We ran PET-MAD (a learned potential) on oxygen on a monolayer of Nb on W on Nb(110) at +2% strain and found that its O chemisorption energy at 1/4 ML is -5.67 eV, its differential O adsorption energy from 1/4 to 1/2 ML is -5.61 eV, its incremental adsorption energy of O from 1/2 to 1 ML coverage is -5.07 eV and its ω_⊥ of adsorbed O at θ = 1/4 ML is 472 cm^-1.
When atomic oxygen on a +0.7% strained Sc(0001) surface is calculated with r²SCAN (our DFT code, four layers), the O chemisorption energy at 1/4 ML is -6.87 eV and the ω_⊥ of adsorbed O at θ = 1/4 ML is 277 cm^-1.
We ran BEEF-vdW (Quantum ESPRESSO, free layers: 2, k points: 12, layers: 4) on atomic oxygen on a -2.2% strained Pd(111) surface and found that its O chemisorption energy at 1/4 ML is -1.06 eV, its differential O adsorption energy from 1/4 to 1/2 ML is -0.261 eV, its incremental adsorption energy of O from 1/2 to 1 ML coverage is 1.03 eV and its ω_⊥ of adsorbed O at θ = 1/4 ML is 452 cm^-1.
We ran PET-MAD (a learned potential) on atomic oxygen on the Re monolayer supported on W(110) at a strain of -3% and found that its O chemisorption energy at 1/4 ML is -3.90 eV, its differential O adsorption energy from 1/4 to 1/2 ML is -4.00 eV, its incremental adsorption energy of O from 1/2 to 1 ML coverage is -3.46 eV and its ω_⊥ of adsorbed O at θ = 1/4 ML is 507 cm^-1.
When O_ads on Re(0001) covered with one monolayer of Ti is calculated with PET-MAD (a learned potential), the O chemisorption energy at 1/4 ML is -6.39 eV, the differential O adsorption energy from 1/4 to 1/2 ML is -6.47 eV, the incremental adsorption energy of O from 1/2 to 1 ML coverage is -5.81 eV and the ω_⊥ of adsorbed O at θ = 1/4 ML is 523 cm^-1.
We ran the mean of r²SCAN and BEEF-vdW on O adsorbed on monolayer Pt on Ir/Os(0001) under +2.7% strain and found that its O chemisorption energy at 1/4 ML is -0.784 eV, its differential O adsorption energy from 1/4 to 1/2 ML is -0.451 eV, its incremental adsorption energy of O from 1/2 to 1 ML coverage is 0.661 eV, its ω_⊥ of adsorbed O at θ = 1/4 ML is 434 cm^-1 and its ΔE for exchanging the top two layers in the presence of oxygen is 0.094 eV atom⁻¹.
We ran RPA (VASP) on oxygen on a monolayer of Rh on Ru(0001) at +3% strain and found that its O chemisorption energy at 1/4 ML is -1.83 eV and its differential O adsorption energy from 1/4 to 1/2 ML is -1.44 eV.
When oxygen on a monolayer of Ni on Be(0001) is calculated with PET-MAD (a learned potential), the O chemisorption energy at 1/4 ML is -2.68 eV, the differential O adsorption energy from 1/4 to 1/2 ML is -1.20 eV, the incremental adsorption energy of O from 1/2 to 1 ML coverage is 0.73 eV and the ω_⊥ of adsorbed O at θ = 1/4 ML is 601 cm^-1.
When atomic oxygen on a +2% strained V(110) surface is calculated with PET-MAD (a learned potential), the O chemisorption energy at 1/4 ML is -6.43 eV, the differential O adsorption energy from 1/4 to 1/2 ML is -5.83 eV, the incremental adsorption energy of O from 1/2 to 1 ML coverage is -4.92 eV and the ω_⊥ of adsorbed O at θ = 1/4 ML is 524 cm^-1.
When O* on Ni(111) is calculated with RPA (GPAW), the O chemisorption energy at 1/4 ML is -1.78 eV.
We ran the mean of r²SCAN and BEEF-vdW on atomic oxygen on a +2% strained Re(0001) surface and found that its O chemisorption energy at 1/4 ML is -3.70 eV, its differential O adsorption energy from 1/4 to 1/2 ML is -3.56 eV, its work function at 1/4 ML relative to the clean surface is 0.09 eV and its ΔE for exchanging the top two layers in the presence of oxygen is 0.00 eV atom⁻¹.
We ran the mean of r²SCAN and BEEF-vdW on chemisorbed oxygen on Pt/Ir(111) capped with one monolayer of Ir and found that its O chemisorption energy at 1/4 ML is -1.95 eV, its differential O adsorption energy from 1/4 to 1/2 ML is -1.49 eV, its incremental adsorption energy of O from 1/2 to 1 ML coverage is -0.391 eV, its work function at 1/4 ML relative to the clean surface is 0.19 eV, its ω_⊥ of adsorbed O at θ = 1/4 ML is 509 cm^-1 and its ΔE for exchanging the top two layers in the presence of oxygen is 0.071 eV atom⁻¹.
We ran PET-MAD (a learned potential) on oxygen on Ir(111) at +8% strain and found that its O chemisorption energy at 1/4 ML is -3.75 eV, its differential O adsorption energy from 1/4 to 1/2 ML is -2.72 eV, its incremental adsorption energy of O from 1/2 to 1 ML coverage is -1.78 eV and its ω_⊥ of adsorbed O at θ = 1/4 ML is 380 cm^-1.
We ran PET-MAD (a learned potential) on atomic oxygen on a +3% strained Mo(110) surface and found that its O chemisorption energy at 1/4 ML is -5.08 eV, its differential O adsorption energy from 1/4 to 1/2 ML is -4.90 eV, its incremental adsorption energy of O from 1/2 to 1 ML coverage is -4.31 eV and its ω_⊥ of adsorbed O at θ = 1/4 ML is 453 cm^-1.
We ran PET-MAD (a learned potential) on O adsorbed on monolayer Ir on Os/Ru(0001) under +6% strain and found that its O chemisorption energy at 1/4 ML is -2.86 eV, its differential O adsorption energy from 1/4 to 1/2 ML is -2.16 eV, its incremental adsorption energy of O from 1/2 to 1 ML coverage is -1.36 eV and its ω_⊥ of adsorbed O at θ = 1/4 ML is 424 cm^-1.
We ran the mean of r²SCAN and BEEF-vdW on oxygen on a monolayer of Mg on Pd on Pt(111) at +8.2% strain (remark: the structure didn't stay intact) and found that its O chemisorption energy at 1/4 ML is -4.12 eV, its differential O adsorption energy from 1/4 to 1/2 ML is -3.94 eV, its incremental adsorption energy of O from 1/2 to 1 ML coverage is -2.97 eV, its ω_⊥ of adsorbed O at θ = 1/4 ML is 381 cm^-1 and its ΔE for exchanging the top two layers in the presence of oxygen is 0.88 eV atom⁻¹.
We ran r²SCAN (our DFT code) on atomic oxygen on a +2% strained Zr(0001) surface and found that its O chemisorption energy at 1/4 ML is -6.31 eV, its differential O adsorption energy from 1/4 to 1/2 ML is -6.18 eV, its incremental adsorption energy of O from 1/2 to 1 ML coverage is -5.67 eV and its ω_⊥ of adsorbed O at θ = 1/4 ML is 420 cm^-1.
We ran r²SCAN (VASP, four layers) on oxygen on Rh(111) and found that its O chemisorption energy at 1/4 ML is -2.08 eV, its differential O adsorption energy from 1/4 to 1/2 ML is -1.71 eV and its incremental adsorption energy of O from 1/2 to 1 ML coverage is -0.769 eV.
When oxygen on a monolayer of Ag on Au(111) at -2% strain is calculated with PET-MAD (a learned potential), the O chemisorption energy at 1/4 ML is -1.32 eV, the differential O adsorption energy from 1/4 to 1/2 ML is -0.0947 eV, the incremental adsorption energy of O from 1/2 to 1 ML coverage is 1.16 eV and the ω_⊥ of adsorbed O at θ = 1/4 ML is 394 cm^-1.
We ran r²SCAN (our DFT code) on oxygen on a monolayer of Ni on Cu on Ru(0001) at -4.9% strain and found that its O chemisorption energy at 1/4 ML is -2.82 eV, its differential O adsorption energy from 1/4 to 1/2 ML is -2.12 eV, its incremental adsorption energy of O from 1/2 to 1 ML coverage is -0.723 eV and its ω_⊥ of adsorbed O at θ = 1/4 ML is 477 cm^-1.
When atomic oxygen on a -4% strained Fe(110) surface is calculated with the mean of r²SCAN and BEEF-vdW, the O chemisorption energy at 1/4 ML is -3.30 eV, the differential O adsorption energy from 1/4 to 1/2 ML is -1.85 eV, the incremental adsorption energy of O from 1/2 to 1 ML coverage is -1.02 eV, the work function at 1/4 ML relative to the clean surface is 0.24 eV and the ΔE for exchanging the top two layers in the presence of oxygen is 0.00 eV atom⁻¹.
We ran r²SCAN (our DFT code, four layers) on oxygen on Pt(111) at -2.5% strain and found that its O chemisorption energy at 1/4 ML is -0.955 eV, its differential O adsorption energy from 1/4 to 1/2 ML is -0.584 eV, its work function at 1/4 ML relative to the clean surface is 0.06 eV and its ω_⊥ of adsorbed O at θ = 1/4 ML is 494 cm^-1.
When O adsorbed on monolayer Re on Ir/Pd(111) under -4% strain is calculated with PET-MAD (a learned potential), the O chemisorption energy at 1/4 ML is -3.83 eV, the differential O adsorption energy from 1/4 to 1/2 ML is -3.90 eV, the incremental adsorption energy of O from 1/2 to 1 ML coverage is -3.59 eV and the ω_⊥ of adsorbed O at θ = 1/4 ML is 544 cm^-1.
When atomic oxygen on the Ag monolayer supported on Os(0001) at a strain of +1.6% is calculated with PET-MAD (a learned potential), the O chemisorption energy at 1/4 ML is -1.45 eV, the differential O adsorption energy from 1/4 to 1/2 ML is 0.0387 eV, the incremental adsorption energy of O from 1/2 to 1 ML coverage is 1.13 eV and the ω_⊥ of adsorbed O at θ = 1/4 ML is 435 cm^-1.
We ran the mean of r²SCAN and BEEF-vdW on atomic oxygen on the Re monolayer supported on Os(0001) at a strain of +2% and found that its O chemisorption energy at 1/4 ML is -3.62 eV, its differential O adsorption energy from 1/4 to 1/2 ML is -3.45 eV, its incremental adsorption energy of O from 1/2 to 1 ML coverage is -3.13 eV, its work function at 1/4 ML relative to the clean surface is -0.05 eV, its ω_⊥ of adsorbed O at θ = 1/4 ML is 529 cm^-1 and its ΔE for exchanging the top two layers in the presence of oxygen is 0.26 eV atom⁻¹.
When O adsorbed on monolayer Ni on Cu/Co(0001) under +3.6% strain is calculated with the mean of r²SCAN and BEEF-vdW, the O chemisorption energy at 1/4 ML is -2.78 eV, the differential O adsorption energy from 1/4 to 1/2 ML is -1.85 eV, the incremental adsorption energy of O from 1/2 to 1 ML coverage is -0.342 eV, the ω_⊥ of adsorbed O at θ = 1/4 ML is 465 cm^-1 and the ΔE for exchanging the top two layers in the presence of oxygen is 0.26 eV atom⁻¹.
When atomic oxygen on the Pt monolayer supported on Pd(111) at a strain of +5% is calculated with PET-MAD (a learned potential), the O chemisorption energy at 1/4 ML is -2.42 eV, the differential O adsorption energy from 1/4 to 1/2 ML is -1.83 eV, the incremental adsorption energy of O from 1/2 to 1 ML coverage is -0.801 eV and the ω_⊥ of adsorbed O at θ = 1/4 ML is 380 cm^-1.
We ran PET-MAD (a learned potential) on atomic oxygen on the Pd monolayer supported on Ru(0001) at a strain of +1% and found that its O chemisorption energy at 1/4 ML is -1.81 eV, its differential O adsorption energy from 1/4 to 1/2 ML is -1.13 eV, its incremental adsorption energy of O from 1/2 to 1 ML coverage is 0.106 eV and its ω_⊥ of adsorbed O at θ = 1/4 ML is 455 cm^-1.
We ran r²SCAN (VASP) on atomic oxygen on the Al monolayer supported on Re(0001) at a strain of +0.8% and found that its O chemisorption energy at 1/4 ML is -4.71 eV, its differential O adsorption energy from 1/4 to 1/2 ML is -4.46 eV, its incremental adsorption energy of O from 1/2 to 1 ML coverage is -5.17 eV, its work function at 1/4 ML relative to the clean surface is 0.46 eV and its ω_⊥ of adsorbed O at θ = 1/4 ML is 491 cm^-1.
When oxygen on a monolayer of Nb on Pt on Nb(110) is calculated with PET-MAD (a learned potential), the O chemisorption energy at 1/4 ML is -6.16 eV, the differential O adsorption energy from 1/4 to 1/2 ML is -5.63 eV, the incremental adsorption energy of O from 1/2 to 1 ML coverage is -5.05 eV and the ω_⊥ of adsorbed O at θ = 1/4 ML is 476 cm^-1.
When oxygen on a monolayer of Al on Ti(0001) at -4.5% strain is calculated with the mean of r²SCAN and BEEF-vdW, the O chemisorption energy at 1/4 ML is -4.46 eV, the differential O adsorption energy from 1/4 to 1/2 ML is -4.68 eV, the incremental adsorption energy of O from 1/2 to 1 ML coverage is -5.24 eV, the work function at 1/4 ML relative to the clean surface is -0.06 eV, the ω_⊥ of adsorbed O at θ = 1/4 ML is 375 cm^-1 and the ΔE for exchanging the top two layers in the presence of oxygen is -0.31 eV atom⁻¹.
When atomic oxygen on a -4.8% strained Ac(111) surface is calculated with the mean of r²SCAN and BEEF-vdW (remark: the structure didn't stay intact), the O chemisorption energy at 1/4 ML is -5.27 eV, the differential O adsorption energy from 1/4 to 1/2 ML is -5.33 eV, the work function at 1/4 ML relative to the clean surface is 0.16 eV, the ω_⊥ of adsorbed O at θ = 1/4 ML is 291 cm^-1 and the ΔE for exchanging the top two layers in the presence of oxygen is 0.00 eV atom⁻¹.